Calculated properties

WC predicts that K2InBiCl6 [R3] has a calculated largest gap near EF of 2.335 eV and a calculated energy separation between the highest filled and lowest empty states of 2.335 eV. PBEsol predicts that Pt2LaCa3Si2 [Pm, #6] has a longitudinal wave velocity of the polycrystalline aggregate of 3.768 km/s, a polycrystalline shear wave velocity of 1.849 km/s and an elastic Debye temperature θD of 214.3 K.